First-principles data

Crystal; Space group; Case; Method; Remark; Result
MgHgZn2Se4; I-42m, no. 121; Bi_Se center, 1 in 16; DFT (PBEsol); doubtful; "total magnetization of the cell 0.331 Bohr magnetons; maximum atom-resolved spin moment 0.076 Bohr magnetons"
GaAl7Sb8; P3m1; -; DFT (r2SCAN); -; "computed width of the largest electronic gap close to EF 0.917 eV; computed ε(lowest unoccupied) − ε(highest occupied) 0.917 eV"
L12 TaIr3; Pm-3m; Ag substituting for Ir, 1 in 24; hybrid DFT (HSE06); -; density of states within about 0.4 eV of the Fermi energy 0.266 states/eV per atom
Pt6PbAl; P4/mmm; -; DFT (r2SCAN); -; "cell length a 3.991 Å; unit-cell parameter c 8.038 Å; D_calc 18.22 g cm⁻³; average nearest-neighbour interatomic distance 2.746 Å; Pb–neighbour distance averaged over the 12 closest atoms 2.906 Å"
SnGeTe2; Fdd2, no. 43; (100) facet, 10.8 Å film; DFT-LDA; doubtful: it includes the strain energy of another functional's geometry; surface energy σ 0.5 J m-2
IrNiGe2Si2; R-3m, no. 166; Al_Ge center, 1 in 8; DFT (PBEsol); -; density of states within about 0.4 eV of the Fermi energy 0.303 states/eV per atom
CdMg5O6; Cm; -; DFT (r2SCAN); -; "D_calc 3.654 g cm⁻³; average nearest-neighbour interatomic distance 1.980 Å; cell length a 11.94 Å; length of lattice vector b 3.310 Å; unit-cell parameter c 7.795 Å; conventional unit cell angle β 103.1 degrees"
Ba2SnSiS6; C2, no. 5; -; HSE12+SOC; doubtful: it includes the strain energy of another functional's geometry; ΔE_mix vs. C2/m BaSiS3 and C2/m BaSnS3 18.33 meV atom⁻¹
wolframite NiWO4; -; Sc_W center, 1 in 4; PBEsol+DMFT; not the ground state; "largest paramagnetic-state d-shell local moment at long times 1.788 Bohr magnetons; largest instantaneous d-shell magnetic moment 1.853 Bohr magnetons"
NbRh; Pmma, no. 51; Hf_Nb center (site 2 of 2), 1 in 12; PET-MAD-S 1.6 (machine-learned potential); -; energy of substitution -0.6 eV
TiNb5CoNi5; Imm2; -; BEEF-vdW; doubtful: it includes the strain energy of another functional's geometry; ΔE_mix vs. Immm TiNb5Co6 and Immm TiNb5Ni6 3.951 meV atom⁻¹
Co2AgCu; R3m; (11-20) surface, 7.8 Å film; r2SCAN+rVV10; doubtful: it includes the strain energy of another functional's geometry; surface energy σ 1.8 J m-2
Rh3Sn; P63/mmc, no. 194; (10-10) facet, 14.5 Å film; DFT-LDA; doubtful: it includes the strain energy of another functional's geometry; surface energy σ 1.7 J m-2
ScPt4In3; C2/m; -; DFT (PBEsol); doubtful: the cells may differ in a second way, such as a distortion that only some of them made, so their differences needn't come from the stated change; density of states within about 0.4 eV of the Fermi energy 0.376 states/eV per atom
W4NbMoGe4Si8; Amm2, no. 38; -; DFT-LDA; doubtful: it includes the strain energy of another functional's geometry; ΔE_mix vs. Fmm2 W2MoGe2Si4 and Fmm2 W2NbGe2Si4 1.053 meV atom⁻¹
Hf6Si2P; P-62m, no. 189; -; DFT (PBEsol); without LO-TO splitting; top zone-centre optical mode 407 1/cm
Fe4Co5; I4/mmm; -; DFT (PBEsol); without LO-TO splitting; top zone-centre optical mode 318 1/cm
YAgAl4Ge2; R-3m; (11-20) surface, 8.4 Å film; hybrid DFT (HSE06); -; computed band gap 0.0 eV
TaIrCoAl; P4mm, no. 99; Hf_Ta center, 1 in 8; optB88-vdW; -; density of states within about 0.4 eV of the Fermi energy 0.641 states/eV per atom
MoRh2Co; I4/mmm, no. 139; (100) facet, 5.6 Å film; DFT-LDA; -; electron work function 4.7 eV
Sc3Cu3SiGe2; P31m, no. 157; Au_Cu center, 1 in 9; mBEEF; -; density of states within about 0.4 eV of the Fermi energy 0.216 states/eV per atom
H8Mn4P4SO19; P1, no. 1; -; GW (G₀W₀@r2SCAN); not the ground state; "computed width of the largest electronic gap close to EF 3.334 eV; computed ε(lowest unoccupied) − ε(highest occupied) 3.334 eV"
CoPtCu; P4mm; -; SevenNet-0 (machine-learned potential); -; E_f 0.0 eV per atom
MgZnSiGeO6; Cm, no. 8; -; vdW-DF2; -; electron effective mass m* 0.26 mₑ
Ag2GeSSe2; Cmc21; (100) surface, 6.1 Å film; DFT-LDA; doubtful: it includes the strain energy of another functional's geometry; surface energy σ 0.3 J m-2
In2Po5; C2/m, no. 12; -; r2SCAN+D4; -; electron effective mass m* 0.09 mₑ
stannite Cu2ZnGeS4; I-42m, no. 121; Ru_Cu center, 1 in 8; r2SCAN+D3(BJ)-ATM; -; "total magnetization of the cell 3 Bohr magnetons; maximum atom-resolved spin moment 1.762 Bohr magnetons"
Rb2VF2Cl4; C2/m, no. 12; O_Cl center (site 1 of 2), 1 in 16; hybrid DFT (HSE06); -; "computed width of the largest electronic gap close to EF 2.889 eV; computed ε(lowest unoccupied) − ε(highest occupied) 2.889 eV; total magnetization of the cell 3 Bohr magnetons; maximum atom-resolved spin moment 0.810 Bohr magnetons"
Ti2CoGa; P4/mmm, no. 123; Ru_Co center, 1 in 8; DFT (PBEsol); -; "cell length a 2.792 Å; unit-cell parameter c 7.204 Å; avg. dopant–NN distance (12 neighbors) 2.668 Å; change in average atomic volume 1.146 %"
KSrSb; P63/mmc; (11-20) surface, 11.5 Å film; DFT (PBEsol); -; E_vac − E_VBM 2.8 eV
AgNCO; R-3, no. 148; Co_Ag center, 8.33% Co; DFT (r2SCAN); -; "computed width of the largest electronic gap close to EF 1.860 eV; computed ε(lowest unoccupied) − ε(highest occupied) 1.860 eV"
MoPd2; I4/mmm, no. 139; In_Pd center, 1 in 18; DFT (r2SCAN); -; energy of substitution -0.1 eV